First-principles data

Calculations on the removal of one surface atom as Cu(g) on N/Cu(110) with 2.8 N atoms nm⁻² adsorbed on the originally clean surface (simulation cell with a 0.72 nm² cross-section parallel to the surface) with rev-vdW-DF2//r2SCAN+rVV10 (remark: not checked against measurements; an upper bound) yield an energy of removal at the most favourable site found, using surface ligands where any are needed of 4.10 eV. Calculations on the removal of one surface atom as SiF4(g) on initially clean Si(100)-p(2×2) with buckled dimers after adsorption of 6.8 F atoms per nm² (simulation cell with a 1.18 nm² cross-section parallel to the surface) with HSE06//r2SCAN+rVV10 (remark: not checked against measurements; an upper bound) yield an energy of removal at the most favourable site found, using surface ligands where any are needed of 4.15 eV. With r2SCAN+rVV10, we obtain for the removal of one surface atom as AlO(g) on initially bare Al(111), after adsorbing 14.5 O per nm² (0.83 nm² cell) (remark: not checked against measurements; an upper bound) an energy of removal at the most favourable site found, using surface ligands where any are needed of 8.65 eV. Calculations on the removal of one surface atom as SiF3(g) on initially bare Si0.5Ge0.5(100), with buckled dimers (p(2×2)), after adsorbing 4.9 HF per nm² (simulation cell with a 1.23 nm² cross-section parallel to the surface) with HSE06//r2SCAN+rVV10 (remark: not checked against measurements; a rebuilt layer, which a real surface needn't reach; an upper bound; one random arrangement of the alloy) yield an energy of removal at the most favourable site found, using surface ligands where any are needed of 3.09 eV. With HSE06//r2SCAN+rVV10, we obtain for the removal of one surface atom as H2O(g) on OH-terminated a-HfO2 (6.7 OH/nm² before exposure) after taking up 6.7 HCl/nm² (simulation cell with a 1.20 nm² cross-section parallel to the surface) (remark: not checked against measurements; a rebuilt layer, which a real surface needn't reach; an upper bound; one patch of a glass that a learned potential made) an energy of removal at the most favourable site found, using surface ligands where any are needed of 0.46 eV. With RPBE//r2SCAN+rVV10, we obtain for the removal of one surface atom as AlCl3(g) on AlN(10-10) surface carrying 13.0 adsorbed chlorine atoms per nm², with no adsorbates beforehand (simulation cell with a 0.93 nm² cross-section parallel to the surface) (remark: not checked against measurements; a rebuilt layer, which a real surface needn't reach; an upper bound) an energy of removal at the most favourable site found, using surface ligands where any are needed of 0.13 eV. Calculations on the removal of one surface atom as SiF4(g) on reorganized amorphous SiO2 surface with F after removal of 2.1 O/nm² and addition of 2 F in place of each (simulation cell with a 1.45 nm² cross-section parallel to the surface) with RPBE//r2SCAN+rVV10 (remark: not checked against measurements; an upper bound; one patch of a glass that a learned potential made) yield an energy of removal at the most favourable site found, using surface ligands where any are needed of 3.04 eV. Calculations on the removal of one surface atom as RuBr3(g) on Br/Ru(0001) with 11.9 Br atoms nm⁻² adsorbed on the originally clean surface (simulation cell with a 0.76 nm² cross-section parallel to the surface) with rev-vdW-DF2//r2SCAN+rVV10 (remark: not checked against measurements; a rebuilt layer, which a real surface needn't reach; an upper bound) yield an energy of removal at the most favourable site found, using surface ligands where any are needed of 2.32 eV. With RPBE//r2SCAN+rVV10, we obtain for the removal of one surface atom as MoBr4(g) on Br/Mo(110) with 10.7 Br atoms nm⁻² adsorbed on the originally clean surface (simulation cell with a 0.84 nm² cross-section parallel to the surface) (remark: not checked against measurements; an upper bound) an energy of removal at the most favourable site found, using surface ligands where any are needed of -0.54 eV. Calculations on the removal of one surface atom as TiH(g) on TiN(100) surface carrying 1.4 adsorbed hydrogen atoms per nm², with no adsorbates beforehand (simulation cell with a 0.71 nm² cross-section parallel to the surface) with r2SCAN+rVV10 (remark: not checked against measurements; an upper bound) yield an energy of removal at the most favourable site found, using surface ligands where any are needed of 8.02 eV. Calculations on the removal of one surface atom as GeH2(g) on initially clean Ge(100)-p(2×2) with buckled dimers after adsorption of 12.5 H atoms per nm² (simulation cell with a 1.28 nm² cross-section parallel to the surface) with HSE06//r2SCAN+rVV10 (remark: not checked against measurements; a rebuilt layer, which a real surface needn't reach; an upper bound) yield an energy of removal at the most favourable site found, using surface ligands where any are needed of 1.99 eV. With RPBE//r2SCAN+rVV10, we obtain for the removal of one surface atom as InF3(g) on HF-treated amorphous InGaZnO4 (bare before treatment, 12.0 HF/nm² adsorbed) (simulation cell with a 1.16 nm² cross-section parallel to the surface) (remark: not checked against measurements; a rebuilt layer, which a real surface needn't reach; an upper bound; one patch of a glass that a learned potential made) an energy of removal at the most favourable site found, using surface ligands where any are needed of 2.51 eV.